First-principles data

PBEsol ΔSCF on r2SCAN+rVV10 geometries gives a Cl atom (in C3H7Cl2Si; bonded to Si; accepting an H bond from O; one of 2 alike) of the adsorbed product of the step O-H* + Si(nPr)Cl3 → O-Si(nPr)Cl2* + HCl on α-cristobalite SiO2(101) slab with single (Q3) silanols at a coverage of 4.9 nm⁻² (surface coverage 0.61 nm⁻²) (remark: not checked against measurements; the product may have lower forms) a core-level Cl 2p3/2 binding-energy shift (relative to Cl bonded to Si in gaseous Si(nPr)Cl3) of -0.40 eV.
PBEsol predicts that polar orthorhombic (Pca21) HfO2 with N on 6.25% of the anion sites and compensating vacancies on 3.12% of the O sites (Hf32O58N4 supercell, cell shape and volume relaxed to zero stress) (remark: not checked against measurements) has an a-axis lattice constant of 5.190 Å, a lattice constant b of 5.041 Å and a unit-cell edge c of 5.058 Å.
PBEsol on r2SCAN+rVV10 geometries gives a polar o-phase (Pca21) HfO2 (011) film with 6 layers of metal ions and vacuum on both sides (P ∥ c, 3 H2O(ads) per face and 1 H⁺ transferred (+ face → − face) per 37 Å² cell) (remark: not checked against measurements; some molecules are loosely bound and turn easily; sensitive to the arrangement of H) a vacuum level difference between the polar faces (positive minus negative) of -0.26 eV.
HSE06 on r2SCAN geometries gives an O atom (bonded to 4 In at 2.21 to 2.28 Å) in a-InGaZnO4 (cooling rate 3 K/ps) (undefected host, quenched structure no. 7) (remark: such values missed their lab check; a learned potential made the glass) a ¹⁷O QCC (C_Q) of 2.63 MHz.
PBEsol on HSE06 geometries predicts that As on N's site in β-Si3N4 (space group P63/m) (charge -3, spin 1/2, on the N site with 3 Si at a mean 1.74 Å, about C1 symmetry, nucleus: Si with 3 N at 1.78 to 1.84 Å and 1 As at 2.33 Å, 2.33 Å from the atom with the most spin) (remark: this charge is never the stable one) has a N↑ − N↓ in the atom's Voronoi cell of 0.155 electrons.
PBEsol predicts that tetragonal (P42/nmc) Hf0.25Zr0.75O2 with uncompensated O vacancies on 1.56% of the O sites (zero external stress, random alloy modelled by one Zr24Hf8O63 SQS) (remark: not checked against measurements) has a shortest edge length of the pseudo-cubic unit cell of 5.061 Å, a pseudocubic lattice parameter bpc, with apc ≤ bpc ≤ cpc of 5.061 Å and a longest pseudocubic lattice parameter of 5.171 Å.
PBEsol ΔSCF on r2SCAN geometries gives Cl on O's site next to Cl on O's site in alpha-Al2O3 (space group R-3c) (charge 0, atom: Cl with 3 Al at 2.12 to 2.30 Å, 1 Cl at 2.66 Å and 4 O at 2.67 to 2.72 Å, part of the defect) (remark: such values missed their lab check, which had only other elements) a Cl 2p core-level shift with respect to Cl_O in the +1 charge state of -1.08 eV.
HSE06 gives O_i near the a-HfO2/a-InGaZnO4 interface (0.5 Å into the amorphous HfO2 from interface 1, bonded to 1 O + 1 Zn at charge +2, bonded to 1 Hf + 1 In + 1 Zn at charge -2, Fermi level at the VBM of amorphous InGaZnO4, against O2 molecules) (remark: one site in one model; not checked against measurements) a formation energy for a defect charge of 0 of 0.47 eV.
r2SCAN+rVV10 gives one Ar atom on free-standing monolayer h-BN with a six-atom hole (one ring) whose 6 rim atoms each carry one H (at the transition state for passing through) a highest harmonic wavenumber of the guest with the sheet frozen of 214 cm⁻¹ and a 2nd largest harmonic wavenumber from the guest-only partial Hessian (sheet frozen) of 200 cm⁻¹.
r2SCAN predicts that a Zn atom (neighbours O at 1.90, 1.95, 2.05 and 2.07 Å; nearest metal Zn at 2.83 Å; 4.55 Å from the defect) at an O vacancy (charge +1; the missing O was bonded to 1 In, 2 Ga and 1 Zn; nearest metals Ga at 1.7 Å, Zn at 2.2 Å, In at 2.6 Å, Ga at 2.8 Å and Ga at 3.1 Å) in amorphous In-Ga-Zn-O (In:Ga:Zn = 1:3:6) (remark: not checked against measurements; a learned potential made the glass; the isotropic part lacks core polarization; this form is never the stable one in HSE06) has an a_iso(⁶⁷Zn) of 18.7 MHz, a smallest-magnitude principal value of the ⁶⁷Zn hyperfine tensor of 17.9 MHz, an intermediate-magnitude principal value of the ⁶⁷Zn hyperfine tensor of 18.2 MHz and a ⁶⁷Zn hyperfine principal value (largest in magnitude) of 19.8 MHz.
rev-vdW-DF2 predicts that CH3C(CH)(O)C(CH)CH2 on Ru(10-11) has a net QTAIM charge on the adsorbate of -1.26 e, a work-function difference between the surface with and without the adsorbate, one adsorbate per 0.93 nm² of -0.83 eV and a maximum harmonic vibrational wavenumber of the adsorbate of 3049 cm⁻¹.
ωB97M-V//ωB97X-D3(BJ) gives the gas-phase dissociation Ir(allyl)⁻ → Ir + allyl⁻ (remark: not checked against measurements; unsure, as CCSD(T) disagrees; includes a large, rough spin-orbit shift) a dissociation energy at 0 K of 3.08 eV.
LAK on r2SCAN geometries gives an O atom (bonded to 3 In and 1 Ga; to 2 In and 1 Ga without the defect; 3.89 Å from the defect) at an O vacancy (charge +2; the missing O was bonded to 2 In and 2 Zn; nearest metals Zn at 2.2 Å, Zn at 2.7 Å, In at 2.9 Å, Ga at 3.1 Å and Ga at 3.1 Å) in amorphous In-Ga-Zn-O (In:Ga:Zn = 3:1:1) (remark: such values missed their lab check; a learned potential made the glass) a ¹⁷O QCC (C_Q) of 2.75 MHz.
r2SCAN+rVV10 predicts that HfCl4 adsorbed on a full inhibitor layer of bis(dimethylamino)dimethylsilane (bound by SiMe2(NMe2)2 + H* → SiC4H12N* + C2H7N; 2.3 per nm²), less one molecule per cell, on hydroxylated monoclinic ZrO2(-111), with 4.5 bridging OH per nm² (1.33 nm² cell) (remark: not checked against measurements; includes a rearrangement of the surface) has a molecular ΔE_ads (negative for binding) of -3.29 eV.
PBEsol on HSE06 geometries gives the germanium vacancy in zinc-blende Si0.5Ge0.5 (an ordered alloy, charge -1, spin 1/2, about Cs symmetry, nucleus: Si with 3 Ge at 2.42 to 2.47 Å, 3.33 Å from the atom with the most spin) (remark: a lower, rearranged state exists; the state is in doubt; the ground state is unsure) a N↑ − N↓ in the atom's Voronoi cell of 0.164 electrons.
HSE06-D3(BJ)//r2SCAN+rVV10 predicts that the reaction C2H2(g) → C2H2* (addition to dangling bonds; one C atom bonds to each site) at neighbouring atoms of two dimers in one row (bare Si and bare Si) on clean silicon (001) surface with a 2×1 reconstruction (surface supercell of 2.36 nm²) (remark: not checked against measurements) has a pre-reaction adsorption energy, negative when bound of -0.74 eV.